Computed values

reduced-density amorphous InGaZnO4 (ρ = 4.75 g cm⁻³), In atom (neighbours O at 2.08, 2.11, 2.27 and 2.39 Å; nearest metal Ga at 3.07 Å; 2.01 Å from the defect) with the most spin in its sphere at an O vacancy (charge +1; the missing O was bonded to 3 In and 1 Ga; nearest metals In at 2.0 Å, In at 2.3 Å, In at 2.5 Å, Ga at 2.7 Å and Zn at 3.5 Å)
functional: HSE06 on r²SCAN geometries
remark: not checked against measurements; a learned potential made the glass; this method's Ga and In couplings were 30 to 70% too small in two measured radicals; the isotropic part lacks core polarization; this form is never the stable one in HSE06
¹¹⁵In hyperfine tensor average (Axx + Ayy + Azz)/3: 3934 MHz
principal ¹¹⁵In hyperfine coupling constant of least magnitude: 3855 MHz
¹¹⁵In A-tensor principal value (middle by absolute value): 3856 MHz
¹¹⁵In hyperfine coupling tensor principal component (largest in magnitude): 4090 MHz